First-principles data

the crystalline Ti3Ir–a-HfSiO4 interface was studied in r2SCAN (remark: a learned potential made the glass), where its work function of the metal surface exposed by separating the interface equals 3.781 eV and its unrelaxed W_ad equals 3.754 J m⁻².